α-cristobalite SiO2(101) slab bearing 4.9 single silanols (≡Si-OH) per square nanometer of surface, band of the O-H stretch of weakly hydrogen-bonded OH bonded to Si (one mode per cell) at the reacting site before the step O-SiMe3* + ZrCp(NMe2)3 → O-Zr(C5H5)(NMe2)2* + SiMe3(NMe2) (earlier: SiMe3(NMe2) binds at O-H and loses NMe2 as HNMe2), slab model with a cell area of 1.6 nm² | DFT (PBEsol) (remark: such values missed their lab check in r2SCAN+rVV10) | wave number (harmonic): 3491 cm⁻¹